Computed values

bare monoclinic ZrO2(-111), C atom (bonded to 3 H and N, and to Zr of the surface) of intact adsorbed HfCp(NMe2)3, coverage 0.75 per nm² by r2SCAN on r2SCAN+rVV10 geometries => ground-state q_Bader(C) 0.30 e, atoms-in-molecules (AIM) charge on C with the core vacancy present and its charge counted -0.78 e, number of electrons gained by the adsorbate on core-hole formation from Bader analysis, which overestimates the charge transfer 0.16